| Crystal | Symmetry | System | Functional | Remark | Result |
|---|---|---|---|---|---|
| ordered Hf0.75Ti0.25S1.25Se0.75 | Cm, no. 8 | freestanding sheet, 1 layer thick | rVV10 | - | ⟨dNN⟩ 2.531 Å; z_max − z_min of the atomic positions 3.102 Å; unit cell dimension a 7.330 Å; unit-cell edge length b 7.331 Å |
| Hf-Cr-Al compound HfCrAl6 | P4/mmm, no. 123 | - | PBEsol+DMFT | - | largest paramagnetic-state d-shell local moment at long times 1.985 μB; max. instantaneous d moment 2.693 μB |
| Ca-Ni-In compound CaNiIn2 | - | slab model of the (001) surface, ~8 Å thick, outermost In replaced by Al | AM05 | - | electron work function 3.7 eV |
| Sc-Pt-Sn compound Sc2PtSn | P2_1/m, no. 11 | neutral antisite platinum on the tin sublattice, 32-atom supercell | DFT (r2SCAN) | - | mean outward relaxation of the nearest neighbours around the defect -0.109 Å; greatest distance moved by any host atom 0.228 Å |
| U-Pb compound UPb2 | Cmmm, no. 65 | - | DFT (r2SCAN) | - | magnetic moment per atom 1.0 Bohr magnetons per atom |
| ordered Hg0.5Zn0.5C2N2Se2 | P1, no. 1 | neutral nitrogen interstitial, 28-atom supercell | DFT-LDA | - | cell spin magnetic moment 1 μB; largest atomic spin magnetic moment 0.481 μB |
| Na3Sn2F6Cl | R-3c, no. 167 | calcium on the sodium site (site 2 of 2), substitution level 1/6 | DFT (r2SCAN) | - | energy of substitution -1.2 eV |
| Hf2Ti2VN5 | R-3m | neutral Ti vacancy, 40-atom cell | DFT (r2SCAN) | - | mean outward relaxation of the nearest neighbours around the defect 0.068 Å; greatest distance moved by any host atom 0.207 Å |
| RaSr2F6 | I4/mmm | (100) surface, 4.2 Å film | DFT (r2SCAN) | - | calculated energy band gap 6.4 eV |
| Si8C7Ge | Pmm2, no. 25 | nitrogen on the carbon site (site 2 of 5), substitution level 1/14 | r²SCAN-L | doubtful: it includes the strain energy of another functional's geometry | energy of substitution 0.1 eV |
| barium iridium oxide Ba2IrO3 | Immm, no. 71 | (0 1 0)-oriented surface, slab thickness = 4.0 Å | DFT (r2SCAN) | - | surface energy 0.8 J m⁻² |
| magnesium beryllium nitride MgBe2N2 | P-3m1, no. 164 | (10-11)-oriented surface, slab thickness = 9.1 Å | DFT (PBEsol) | - | VBM depth below vacuum 4.1 eV |